Calculations on NaAl2S3I (Cm) (on the lattice of AgAl2S3I) with HSE06 yield a mean distance to the nearest neighbour of 2.327 Å and a mean distance from the Na site to its 4 nearest neighbours of 2.710 Å.
With r2SCAN, we obtain for Ti4GeC2P (P-6m2) (+1% uniaxial strain along [11-20], other dimensions held) a mean distance to the nearest neighbour of 2.265 Å, a shortest distance from Ge to its first shell of neighbours of 2.750 Å and a longest distance from Ge to its first shell of neighbours of 2.753 Å.
With PBEsol, we obtain for PtCa2 (R-3m) (at the lattice parameters of Ba2Pt) a mean distance to the nearest neighbour of 2.919 Å and a mean distance from the Ca site to its 3 nearest neighbours of 2.919 Å.
With r2SCAN, we obtain for Sc2Sr3O6 (I4/mmm) (+2.25% shear deformation between [100] and [001]) a mean distance to the nearest neighbour of 2.140 Å, a shortest distance from Sc to its first shell of neighbours of 1.960 Å and a longest distance from Sc to its first shell of neighbours of 2.073 Å.
With PBEsol, we obtain for Mg5FeY3 (P-62m) (at the lattice parameters of Y3FeIn5) a mean distance to the nearest neighbour of 2.837 Å and a mean distance from the Mg site to its first shell of neighbours of 3.122 Å.
With r2SCAN, we obtain for Ni2W2Si3Ge (P4mm) (+3% shear strain between [100] and [001]) a mean distance to the nearest neighbour of 2.508 Å, a shortest distance from Si to its first shell of neighbours of 2.442 Å and a longest distance from Si to its first shell of neighbours of 3.042 Å.
Calculations on CaSb2O4 (I4/mmm) (at the lattice parameters of CaIn2O4) with r2SCAN yield a mean distance to the nearest neighbour of 2.083 Å and a mean distance from the Sb site to its 6 nearest neighbours of 2.354 Å.
With r²SCAN+D3(BJ), we obtain for Pt2SnSSe5 (P3m1) (+3% biaxial strain parallel to (0001), zero out-of-plane strain) a mean distance to the nearest neighbour of 2.582 Å, a shortest distance from Sn to its first shell of neighbours of 2.634 Å and a longest distance from Sn to its first shell of neighbours of 2.718 Å.
Calculations on IrSr3O6 (Fm-3m) (at the lattice parameters of Ba3IrO6) with r2SCAN yield a mean distance to the nearest neighbour of 2.240 Å and a mean distance from the Sr site to its first shell of neighbours of 2.991 Å.
With r2SCAN, we obtain for L12 SnPt3 (+5.4% shear deformation between [110] and [001]) a mean distance to the nearest neighbour of 2.792 Å, a shortest distance from Pt to its first shell of neighbours of 2.792 Å and a longest distance from Pt to its first shell of neighbours of 2.901 Å.
Calculations on a 2D slab of Sn2TiSe6 (+2% in-plane biaxial strain) with r2SCAN yield a mean distance to the nearest neighbour of 2.658 Å, a height between the outermost atoms of 3.113 Å, a shortest distance from Ti to its first shell of neighbours of 2.611 Å and a longest distance from Ti to its first shell of neighbours of 2.632 Å.
With HSE06+D3, we obtain for La2Te2S (R-3m) (+3% biaxial strain parallel to (0001), zero out-of-plane strain) a mean distance to the nearest neighbour of 3.114 Å, a shortest distance from La to its first shell of neighbours of 3.100 Å and a longest distance from La to its first shell of neighbours of 3.167 Å.
Calculations on 3R-moly disulfide (+6.75% shear deformation between [11-20] and [0001]) with HSE06+D3 yield a mean distance to the nearest neighbour of 2.378 Å, a shortest distance from S to its first shell of neighbours of 2.377 Å and a longest distance from S to its first shell of neighbours of 2.384 Å.
With r2SCAN, we obtain for Ga4In2P3Sb3 (P3m1) (at the lattice parameters of In2Al4P3Sb3) a mean distance to the nearest neighbour of 2.497 Å and a mean distance from the Ga site to its 4 nearest neighbours of 2.534 Å.
With r2SCAN, we obtain for BiBa4O6 (R-3c) (+2.4% biaxial strain parallel to (10-10), zero out-of-plane strain) a mean distance to the nearest neighbour of 2.479 Å, a shortest distance from O to its first shell of neighbours of 2.295 Å and a longest distance from O to its first shell of neighbours of 2.304 Å.
Calculations on Cd4Al2Sr3 (C2/m) with PBEsol yield a mean distance to the nearest neighbour of 2.961 Å, a lattice constant a of 11.57 Å, a lattice constant b of 4.881 Å, a lattice constant c of 9.301 Å and a mean distance from the Cd site to its 3 nearest neighbours of 2.864 Å.
Calculations on Cd2MgTe3 (C2) (+1.5% shear deformation between [100] and [010]) with PBEsol yield a mean distance to the nearest neighbour of 2.822 Å, a shortest distance from Te to its first shell of neighbours of 2.811 Å and a longest distance from Te to its first shell of neighbours of 2.839 Å.
Calculations on ReF6 (R-3) (on the lattice of MnF6) with r²SCAN+D3(BJ) yield a mean distance to the nearest neighbour of 1.833 Å and a mean distance from the Re site to its 6 nearest neighbours of 1.833 Å.
Calculations on Sn3HfS4Se2Te2 (Cm) (-2.4% biaxial strain parallel to (001), zero out-of-plane strain) with r²SCAN+D3(BJ) yield a mean distance to the nearest neighbour of 2.608 Å, a shortest distance from Sn to its first shell of neighbours of 2.588 Å and a longest distance from Sn to its first shell of neighbours of 2.884 Å.
With r2SCAN, we obtain for In4AlN4Sb (R3m) (+2% biaxial strain in the (0001) plane, other dimensions held) a mean distance to the nearest neighbour of 2.163 Å, a shortest distance from Al to its first shell of neighbours of 1.863 Å and a longest distance from Al to its first shell of neighbours of 2.056 Å.
Calculations on HgCdSTe (R3m) (+2% biaxial strain in the (0001) plane, other dimensions held) with r2SCAN yield a mean distance to the nearest neighbour of 2.655 Å, a shortest distance from Hg to its first shell of neighbours of 2.708 Å and a longest distance from Hg to its first shell of neighbours of 2.844 Å.
With PBEsol, we obtain for Bi2SnPb9 (P4/mmm) (at the lattice parameters of In9SnBi2) a mean distance to the nearest neighbour of 3.226 Å and a mean distance from the Pb site to its 12 nearest neighbours of 3.371 Å.
With r2SCAN, we obtain for CuSr2F8 (C2/m) (at the lattice parameters of Ca2CuF8) a mean distance to the nearest neighbour of 1.978 Å and a mean distance from the Sr site to its 8 nearest neighbours of 2.378 Å.
With r2SCAN, we obtain for Ru5Nb3Ti2 (P4/mmm) (+1.5% shear deformation between [001] and [110]) a mean distance to the nearest neighbour of 2.666 Å, a shortest distance from Ru to its first shell of neighbours of 2.630 Å and a longest distance from Ru to its first shell of neighbours of 3.335 Å.
With r2SCAN, we obtain for TaNbWMo (F-43m) (+2.25% uniaxial strain along [001], other dimensions held) a mean distance to the nearest neighbour of 2.812 Å, a shortest distance from Ta to its first shell of neighbours of 2.812 Å and a longest distance from Ta to its first shell of neighbours of 2.812 Å.
With HSE06, we obtain for Al3AgP2Se2 (P-4m2) (at the lattice parameters of AgAl3As2Se2) a mean distance to the nearest neighbour of 2.460 Å and a mean distance from the P site to its 4 nearest neighbours of 2.413 Å.
With r2SCAN, we obtain for Al2B3P4As (R3m) (-3% biaxial strain parallel to (0001), zero out-of-plane strain) a mean distance to the nearest neighbour of 2.062 Å, a shortest distance from Al to its first shell of neighbours of 2.216 Å and a longest distance from Al to its first shell of neighbours of 2.352 Å.
With PBEsol, we obtain for Co3Pt2Mn (C2/m) (under uniaxial strain of +1.5% in the [010] direction, other dimensions fixed) a mean distance to the nearest neighbour of 2.578 Å, a shortest distance from Mn to its first shell of neighbours of 2.575 Å and a longest distance from Mn to its first shell of neighbours of 2.636 Å.
With r2SCAN, we obtain for Co7Nb6 (R-3m) (at the lattice parameters of Nb6Pd7) a mean distance to the nearest neighbour of 2.674 Å and a mean distance from the Co site to its first shell of neighbours of 2.773 Å.
Calculations on PdBa2O3 (Immm) (at the lattice parameters of Sr2PdO3) with r2SCAN yield a mean distance to the nearest neighbour of 2.173 Å and a mean distance from the Ba site to its 7 nearest neighbours of 2.628 Å.
Calculations on Ga4NAs3 (Cm) (+0.75% shear deformation between [010] and [100]) with r2SCAN yield a mean distance to the nearest neighbour of 2.207 Å, a shortest distance from N to its first shell of neighbours of 1.969 Å and a longest distance from N to its first shell of neighbours of 2.185 Å.
Calculations on AlPt6Y2 (C2/m) (+1.5% biaxial strain parallel to (001), zero out-of-plane strain) with r2SCAN yield a mean distance to the nearest neighbour of 2.605 Å, a shortest distance from Y to its first shell of neighbours of 2.993 Å and a longest distance from Y to its first shell of neighbours of 3.707 Å.